Computed values

D019 Ti<sub>3</sub>Sn [P6<sub>3</sub>/mmc, #194], cadmium on the tin site, 1 in every 6 substituted by r2SCAN meta-GGA -> substitution energy 1.3 eV
β-CuCNS [P6<sub>3</sub>mc, #186], bismuth on the sulfur site, 1 in every 8 substituted by SevenNet-l3i5 (machine-learned potential) -> substitution energy 1.6 eV